DFT results

MnGa2I2Cl6 (C2/m) by r2SCAN+U+rVV10 shifted to the HSE06 gap -> b-axis refractive index at 589 nm 1.81, n at 589 nm along the indicatrix axis 14° from the crystallographic c axis 1.85, refractive index at 589 nm in a direction 17° from the a axis 2.00
C18H18ClNO (P-1) by r2SCAN+rVV10 -> formation enthalpy -0.10 eV/atom